compound & space group & functional & hot-electron polar optical phonon emission time [fs] & power loss per hot electron to polar optical phonons [eV/ps] & effective mass m* of hot electrons [m_e] & Pekar factor 1/ε$_∞$ − 1/ε_0 for hot-carrier cooling \\
\hline
wurtzite-derived Mg$_2$SbN$_3$ & Cmc2$_1$ & r²SCAN & 9.9 & 8.240 & 0.262 & 0.0879 \\